MgBi2O4 (space group C2/m, no. 12) by HSE → shortest O nearest-neighbour distance 2.033 Å, largest O–ligand distance in the first coordination shell 2.334 Å
C4H10N12O8 (space group C2/c, no. 15) by r2SCAN+D3(BJ) → shortest O nearest-neighbour distance 0.979 Å, largest O–ligand distance in the first coordination shell 1.462 Å
ZrMnO4 (space group P21/c, no. 14) by r²SCAN → shortest O nearest-neighbour distance 1.863 Å, largest O–ligand distance in the first coordination shell 2.125 Å
gallium niobate (GaNbO4) (space group C2/m, no. 12) by HSE → shortest O nearest-neighbour distance 1.783 Å, largest O–ligand distance in the first coordination shell 2.173 Å
Mg3Cd2Zn3O8 (space group Cm, no. 8) by r²SCAN → shortest O nearest-neighbour distance 1.947 Å, largest O–ligand distance in the first coordination shell 2.230 Å